Within isotropic Eliashberg theory in r²SCAN, PrAg2Si2 (space group I4/mmm) is found to have a r2SCAN-based isotropic Migdal–Eliashberg critical temperature corrected for spin-orbit interaction where applicable of 0.0 K.